Computed values

| Compound | Case | Method | Remark | Result |
|---|---|---|---|---|
| SiH(NMe2)3 adsorbed on Ge(100)-(2×1), with one Cl on each dimer atom | coverage 0.78 per nm², intact | r²SCAN+rVV10 | the gap nearly closes, so it's sensitive to the cell and method | closest-contact distance between adsorbate N and surface Cl atoms not bonded to each other 3.10 Å; largest-magnitude change in Si-N bond length on adsorption (signed) 0.013 Å |
| trimethyl(pyrrolidino)silane adsorbed on Si(100)-(2×1), with one Cl on each dimer atom | coverage 0.85 per nm², intact | r²SCAN+rVV10 | - | closest-contact distance between adsorbate N and surface Cl atoms not bonded to each other 3.15 Å |